First-principles data

Calculations on monoclinic PtPdTeSe3 (space group Pc) ((001) in-plane biaxial strain of +1%) with LDA yield an electronic DOS in a window of about ±0.4 eV centered on the Fermi energy of 0.275 states/eV per atom.
Calculations on Mg2VO4 (space group Fd-3m) (no spin) with LAK (remark: doubtful: the average over energy may be far from the value at the Fermi level itself, and can even change the other way) yield an electronic DOS in a window of about ±0.4 eV centered on the Fermi energy of 0.737 states/eV per atom.
Calculations on monoclinic Co3NiSb3As5 (space group Pm) with PBE yield an electronic DOS in a window of about ±0.4 eV centered on the Fermi energy of 0.393 states/eV per atom.
Calculations on C14 TiMn2 ((0001) in-plane biaxial strain of -2.25%) with rSCAN yield an electronic DOS in a window of about ±0.4 eV centered on the Fermi energy of 1.155 states/eV per atom.
Calculations on HfZr2Nb2O10 (space group R-3m) (+2% biaxial strain in the (0001) plane, other dimensions held) with vdW-DF-C09 (remark: doubtful) yield an electronic DOS in a window of about ±0.4 eV centered on the Fermi energy of 0.525 states/eV per atom.
Calculations on TaNb5Mo6Al4 (space group C2) (+2.4% biaxial strain in the (001) plane, other dimensions held) with PBE (remark: doubtful) yield an electronic DOS in a window of about ±0.4 eV centered on the Fermi energy of 0.893 states/eV per atom.
Calculations on monoclinic NaCoZr2H11 (space group C2/m) with SCAN yield an electronic DOS in a window of about ±0.4 eV centered on the Fermi energy of 0.150 states/eV per atom.
With PBEsol, we obtain for monoclinic Si7C6Ge (space group Cm) (external pressure of 4 GPa) an electronic DOS in a window of about ±0.4 eV centered on the Fermi energy of 0.161 states/eV per atom.
With PBEsol, we obtain for CsRbW4N12 (space group F-43m) (remark: doubtful: the average over energy may be far from the value at the Fermi level itself, and can even change the other way) an electronic DOS in a window of about ±0.4 eV centered on the Fermi energy of 0.989 states/eV per atom.
Calculations on trigonal NbW3S2Se6 (space group P3m1) with r2SCAN+D3(BJ) yield an electronic DOS in a window of about ±0.4 eV centered on the Fermi energy of 0.218 states/eV per atom.
Calculations on Rh3O4 (space group Fd-3m) with PBE yield an electronic DOS in a window of about ±0.4 eV centered on the Fermi energy of 0.865 states/eV per atom.
In experiments on Ba (Im-3m), the shear modulus is 5 GPa, the Young's modulus is 12.4 GPa (bcc), the C11 is 12.6 GPa (single crystal), the C12 is 8 GPa (single crystal) and the C44 is 9.5 GPa (single crystal). With PBEsol, we obtain for body-centered cubic barium an electronic DOS in a window of about ±0.4 eV centered on the Fermi energy of 1.411 states/eV per atom, a VRH shear modulus G of 6.34 GPa, a polycrystalline Young's modulus (Hill) of 15.48 GPa, a C11 of 12.80 GPa, a C12 of 7.52 GPa and a C44 of 11.23 GPa.
Calculations on trigonal Ag9InGaBi (space group P3m1) with PBEsol yield an electronic DOS in a window of about ±0.4 eV centered on the Fermi energy of 0.334 states/eV per atom.
Calculations on MnFe2CoNi8 (space group Pmm2) (-0.8% biaxial strain in the (010) plane) with PBEsol yield an electronic DOS in a window of about ±0.4 eV centered on the Fermi energy of 0.844 states/eV per atom, a DOS spin polarization near E_F of -35.47 % and a maximum spin magnetic moment on a single atom of 3.131 Bohr magnetons.
Calculations on delta-molybdenum mononitride (space group P6_3mc) (external pressure of 10 GPa) with r²SCAN yield an electronic DOS in a window of about ±0.4 eV centered on the Fermi energy of 0.358 states/eV per atom.
Calculations on rhombohedral Co3NiSi8 (space group R-3m) ((0001) in-plane biaxial strain of -3%) with r²SCAN yield an electronic DOS in a window of about ±0.4 eV centered on the Fermi energy of 0.241 states/eV per atom.
Calculations on cubic MoSe2 (molybdenum diselenide) (space group Pa-3) with SCAN yield an electronic DOS in a window of about ±0.4 eV centered on the Fermi energy of 0.139 states/eV per atom, a DOS spin polarization near E_F of -63.11 % and a maximum spin magnetic moment on a single atom of 2.125 Bohr magnetons.
With PBE, we obtain for trigonal TaSiC2 (space group P3m1) (P3m1 chemical order, 25% hetero-pairs) an electronic DOS in a window of about ±0.4 eV centered on the Fermi energy of 0.311 states/eV per atom.
Calculations on rhombohedral RuCo2NiSi8 (space group R3m) (-1% [1-100] uniaxial strain) with PBE yield an electronic DOS in a window of about ±0.4 eV centered on the Fermi energy of 0.327 states/eV per atom, an E_strain of 0.560 meV/atom and a uniaxial tensile stress (negative in compression) of -1.321 GPa.
Calculations on rhombohedral LaScB6C6 (space group R3m) with PBEsol yield an electronic DOS in a window of about ±0.4 eV centered on the Fermi energy of 0.240 states/eV per atom.
Calculations on rock-salt cadmium selenide (relaxed from the rocksalt structure) with WC (remark: doubtful) yield an electronic DOS in a window of about ±0.4 eV centered on the Fermi energy of 0.184 states/eV per atom.
With PBE, we obtain for orthorhombic MoFeNi2P2 (space group Amm2) an electronic DOS in a window of about ±0.4 eV centered on the Fermi energy of 0.631 states/eV per atom, a DOS spin polarization near E_F of -32.96 % and a maximum spin magnetic moment on a single atom of 1.970 Bohr magnetons.
With GFN1-xTB (tight binding), we obtain for trigonal WNb3Se7Te (space group P3m1) ((0001) in-plane biaxial strain of -1.5%) an electronic DOS in a window of about ±0.4 eV centered on the Fermi energy of 0.843 states/eV per atom, an E_strain of 2.199 meV/atom and a direction-averaged in-plane stress σ_ip (positive for tension) of -1.601 GPa.
Calculations on Ta2NbN3 (space group P3m1) with LDA yield an electronic DOS in a window of about ±0.4 eV centered on the Fermi energy of 0.300 states/eV per atom.
With PBE, we obtain for monoclinic W3Mo5N8 (space group Cm) an electronic DOS in a window of about ±0.4 eV centered on the Fermi energy of 0.398 states/eV per atom.
With PBEsol, we obtain for orthorhombic W3ZrSe8 (space group Pmm2) (-1% [001] uniaxial strain) an electronic DOS in a window of about ±0.4 eV centered on the Fermi energy of 0.330 states/eV per atom.
With PBEsol, we obtain for rhombohedral Co4NiSi10 (space group R-3m) (shear strain of +3% between the [1-100] and [0001] directions) an electronic DOS in a window of about ±0.4 eV centered on the Fermi energy of 0.297 states/eV per atom, an E_strain of 2.614 meV/atom and a shear stress of 2.218 GPa.
Calculations on cubic AgInCr4Se8 (space group F-43m) ((111) in-plane biaxial strain of -0.75%) with PBEsol yield an electronic DOS in a window of about ±0.4 eV centered on the Fermi energy of 0.122 states/eV per atom, a DOS spin polarization near E_F of 50.06 %, a maximum spin magnetic moment on a single atom of 2.768 Bohr magnetons, an E_strain of 0.956 meV/atom and a direction-averaged in-plane stress σ_ip (positive for tension) of -0.930 GPa.
Calculations on trigonal Sb4GaAlAs6 (space group P3m1) with PBE yield an electronic DOS in a window of about ±0.4 eV centered on the Fermi energy of 0.310 states/eV per atom.
Calculations on Ba2SrPb3O9 (space group Pm) with rVV10+U yield an electronic DOS in a window of about ±0.4 eV centered on the Fermi energy of 0.409 states/eV per atom.
Calculations on monoclinic NbTa3O8 (space group Cm) with PBE yield an electronic DOS in a window of about ±0.4 eV centered on the Fermi energy of 0.277 states/eV per atom.
Calculations on cubic Ti4Co7Ge6 (space group Im-3m) with PBE (remark: doubtful) yield an electronic DOS in a window of about ±0.4 eV centered on the Fermi energy of 0.611 states/eV per atom.